Computed values

Calculations on the initial uptake of tricarbonyl(trimethylenemethane)ruthenium after the inhibitor trimethoxy(propyl)silane (100 Pa; a layer with a one-molecule gap in each cell wherever it stays) on clean ruthenium (0001) versus OH-terminated amorphous Ta₂O₅ (4.7 OH/nm²) (precursor supplied at 10 Pa) with transition-state theory on rev-vdW-DF2//r²SCAN+rVV10 (no better than guessing on published processes) (remark: this method missed its lab check on sticking probabilities; first steps on ideal surfaces, not a film's selectivity; one patch of a glass that a learned potential made; the slab has a lower form; this approach missed its lab check on selectivity; uptake on Ru(0001) may be too high; uptake on Ta2O5 may be too high) yield a decadic logarithm of the uptake rate ratio r(Ru(0001))/r(Ta₂O₅) at 150 °C of 11.4.